Simulation summary

Task: estimate the HSEsol+SOC result for a sheet of TiGeTe6 (C2/m) (1 layer).
Answer: computed band gap 0.7 eV